## A15 wolfram
DFT (LDA) results
density of states within about 0.4 eV of the Fermi energy: 0.444 states/eV per atom

## MgCo4Sn6(001) surface in #121, 4.7 Å thin film
DFT-r2SCAN results
WF: 4.67 eV

## TaMo in P4mm, neutral Ta vacancy (next to 8 Mo), 24-atom cell
DFT-r2SCAN results
density of states within about 0.4 eV of the Fermi energy: 0.805 states/eV per atom

## NbMo2Pt in #131, Fe(Mo) center, 1-in-16 replacement
DFT-HSE06 results
density of states within about 0.4 eV of the Fermi energy: 0.759 states/eV per atom
spin polarization near the Fermi level: -0.30 %
total magnetic moment per cell: 1.856 μ_B
maximum site-projected spin moment: 3.358 μ_B

## Al3Ga3P5As in #1
DFT-PBEsol results
calculated bandgap: 1.35 eV

## LaVN2 in #152
DFT-r2SCAN results
remark: doubtful: it includes the strain energy of another functional's geometry
ΔHf: -1.44 eV/atom

## Ti5WRu6 in #71
DFT-HSE06 results
calculated bandgap: 0.00 eV

## NbPt6Ni2, thin film exposing the (100) face, around 11 Å in thickness, indices relative to the ordered structure's axes, outermost Pt exchanged for Ir
DFT-PBEsol results
mean distance to the closest neighbouring atom: 2.585 angstrom
geometric thickness (center to center of the outermost atoms): 9.767 angstrom
minimum distance d_min from a substitution site to any atom in the rest of the slab: 2.434 angstrom

## Hf6N2O in #162, neutral V(N) center, 27-atom supercell, referenced to the pure elements
r2SCAN+SOC results
remark: doubtful: it includes the strain energy of another functional's geometry
defect formation enthalpy ΔHf: 3.49 eV

## rhombohedral trinickel carbide, Cl(C) center, 1-in-8 replacement
DFT-r2SCAN results
remark: doubtful: the average over energy may be far from the value at the Fermi level itself, and can even change the other way
density of states within about 0.4 eV of the Fermi energy: 0.595 states/eV per atom

## clinopyroxene CaZnGe2O6(001) surface in #15, 5.2 Å thin film
DFT (LDA) results
electron affinity (EA): 4.50 eV

## Ca4Mg in #9
DFT-PBEsol results
density of states within about 0.4 eV of the Fermi energy: 1.199 states/eV per atom

## Ru2Ni3Al3Si2 in #38
DFT-r2SCAN results
bulk modulus B: 210 GPa

## Hf2ZrAlN in #36
DFT-HSE06 results
average volume per atom: 16.9 Å^3/atom

## Rb2MgHF3(100) surface in #71, 8.1 Å thin film
DFT-HSE06 results
geometric slab thickness excluding atomic radii: 6.630 angstrom
shortest nearest-neighbor distance: 1.941 angstrom

## MoRu4Al3 in #123, neutral V(Mo) center, 32-atom supercell, referenced to the pure elements
DFT-r2SCAN results
defect formation enthalpy ΔHf: 4.05 eV